crystal, space group, system, experiment, theory, bulk modulus B [GPa]
wurtzite-stannite Ag2HgSnSe4, -, -, -, r²SCAN+rVV10, 45
2H-SnS2, -, -, "bulk modulus 29 GPa (berndtite, single crystal, linear P-V fit to 5 GPa, static compression)", r²SCAN+rVV10, 36
V-Cr-Be compound VCrBe4, No. 164, -, -, r2SCAN, 128
Sc6ZnSiO2, No. 225, -, -, r2SCAN, 115
ruthenium molybdenum selenide RuMo2Se4, No. 2, no spin, -, r2SCAN, 48
thortveitite-type Cd2V2O7, -, -, -, r²SCAN+rVV10, 96
La-Mg-Ga compound LaMgGa, No. 189, -, -, r2SCAN, 53
Mg-Au-In compound Mg3Au2In4, No. 139, -, -, PBE, 45